DFT results

Q: What does r2SCAN+SOC give for a neutral magnesium monovacancy in MgY3Ag4 (P4/mmm) (32-atom cell, from the pure elements) (remark: doubtful: it includes the strain energy of another functional's geometry)?
A: The defect formation enthalpy ΔHf is 1.76 eV.

Q: What does PET-OMat-S+D3(BJ) (machine-learned potential) give for a neutral As vacancy (site 1 of 2) in Al3PAsSb (P3m1) (48-atom cell, from the pure elements)?
A: The defect formation enthalpy ΔHf is 3.79 eV.

Task: estimate the optPBE-vdW result for a neutral chromium monovacancy in CrRh7 (Fm-3m) (32-atom cell, Rh-rich) (remark: doubtful: it includes the strain energy of another functional's geometry).
Answer: defect formation enthalpy ΔHf 1.06 eV

Task: estimate the r²SCAN result for neutral titanium on the bismuth site in TiPd6Bi (P4/mmm) (32-atom cell, from the pure elements).
Answer: defect formation enthalpy ΔHf -1.52 eV